| formula | symmetry | system | method | remark | work function φ [eV] |
|---|---|---|---|---|---|
| SrAg2SbAs (100) | P4/nmm, No. 129 | 4.6 Å thick | MS1 | - | 4.16 |
| La2Pt6Zn (0001) | P-3m1, No. 164 | 18.2 Å thick | BEEF-vdW | doubtful | 5.02 |
| CaMg2Cu2 (001) | C2/m, No. 12 | 10.0 Å thick | DFT-PBEsol | - | 3.32 |
| KPbBi (10-10) | P6_3mc, No. 186 | 12.1 Å thick | DFT-PBEsol | - | 3.39 |
| Pd2CuSn4 (10-11) | R-3m, No. 166 | 3.7 Å thick | DFT-PBEsol | - | 4.36 |
| ordered Hf0.5Ti1.5Cu (110) | P4mm, No. 99 | 4.2 Å thick | vdW-DF3-opt1 | - | 4.15 |
| Nb8V2Mo | - | (100)-cut slab, ~8 Å thick, indexed on the ordered crystal's axes, outermost V replaced by Ti | DFT (r2SCAN) | - | 3.59 |
| CaZnIn4 | - | (110)-cut slab, ~13 Å thick, indexed on the ordered crystal's axes, outermost Ca replaced by Sr | DFT-PBEsol | - | 3.41 |